Formula	Functional	Remark	Result
orthorhombic perovskite-type NaTaO3(001)/Pd(001) interface	r²SCAN+rVV10 with HSE06 band edges	-	Schottky barrier Φ_n 0.90 eV
Pd5B2 on top of Si(111)	r²SCAN with HSE06 band edges	this method failed its lab check	Schottky barrier Φ_n 0.64 eV; Schottky barrier Φ_p 0.47 eV
1L WS2 contacted by Re(10-10)	r²SCAN+rVV10 with HSE06 band edges	this method failed a lab check: a barrier's change between two contacts, against spectra	Schottky barrier Φ_n 0.73 eV; Schottky barrier Φ_p 1.337 eV
P63/mmc AuSn(10-10) on Fd-3m Gd2Ti2O7(110)	r²SCAN+rVV10 with HSE06 band edges	this method failed a lab check: a barrier's change between two metals on one substrate; 4f levels left out	Schottky barrier Φ_n 0.65 eV; Schottky barrier Φ_p 3.84 eV
Hf2Au on AlGaAs2(001)	r²SCAN with HSE06 band edges	this method failed its lab check	Schottky barrier Φ_n 0.74 eV; Schottky barrier Φ_p 1.00 eV
Ni2Ge(001) [Pnma] contact to MgGeN2(010) [Pna2_1]	r²SCAN+rVV10 with HSE06 band edges	this method failed a lab check: a barrier's change between two metals on one substrate	Schottky barrier Φ_n 1.87 eV; Schottky barrier Φ_p 2.30 eV
a-B2Ti2O7/GaN heterojunction	r²SCAN with hybrid band edges	a learned potential made the glass; this method failed a lab check: barrier for electrons	ΔE_c (B2Ti2O7 relative to GaN) 1.411 eV
Os(0001) on Al2O3(0001) (corundum structure)	r²SCAN+rVV10 with HSE06 band edges	-	Schottky barrier Φ_n 5.90 eV
B-type pentoxide-type Ta2O5(110)/CuPd(110) interface	r²SCAN+rVV10 with HSE06 band edges	-	Schottky barrier Φ_n 2.23 eV
ScGa2 on top of O-terminated diamond(001)	r²SCAN with HSE06 band edges	this method failed its lab check	Schottky barrier Φ_n 3.16 eV; Schottky barrier Φ_p 2.14 eV
Ni2In3 on top of 3C-SiC(001)	r²SCAN with HSE06 band edges	this method failed its lab check	Schottky barrier Φ_n 0.50 eV; Schottky barrier Φ_p 1.73 eV
1L GeSe contacted by TiN(110)	r²SCAN+rVV10 with HSE06 band edges	the sheet didn't stay whole; this method failed a lab check: a barrier's change between two contacts, against spectra	Schottky barrier Φ_n 0.915 eV; Schottky barrier Φ_p 0.955 eV
In(110) [I4/mmm] contact to AlTaO4(010) [Pbcn]	r²SCAN+rVV10 with HSE06 band edges	this method failed a lab check: a barrier's change between two metals on one substrate	Schottky barrier Φ_n 1.17 eV; Schottky barrier Φ_p 3.81 eV
amorphous HfSiO4 on Si	r²SCAN with hybrid band edges	a learned potential made the glass; this method failed its lab check	ΔE_c (HfSiO4 relative to Si) 2.075 eV; ΔE_v (hole barrier) 4.368 eV
Pm-3m VIr3(100) on I-42m Cu2ZnSiTe4(001)	r²SCAN+rVV10 with HSE06 band edges	this method failed a lab check: a barrier's change between two metals on one substrate	Schottky barrier Φ_n 0.53 eV; Schottky barrier Φ_p 0.34 eV
CoAl(110) on Al2SiO5(101) (andalusite structure)	r²SCAN+rVV10 with HSE06 band edges	-	Schottky barrier Φ_n 2.73 eV